When VNiSi in Pnma, orthorhombic is calculated with HSE, the density of states within about 0.4 eV of the Fermi level is 0.504 states/eV per atom.

We ran HSE on a neutral Y-on-Ga antisite in LaYGa2 in P4/mmm (32-atom cell) and found that its density of states within about 0.4 eV of the Fermi level is 0.535 states/eV per atom.